Simulation summary

Formula, Theory, Internal C-H bond length of the adsorbate [Å], Internal C-Si bond length of the adsorbate [Å], Internal Si-F bond length of the adsorbate [Å]
SiF3CH3 on the Si-terminated (110) surface of Mo5Si3, rev-vdW-DF2, 1.10, 1.83, 1.59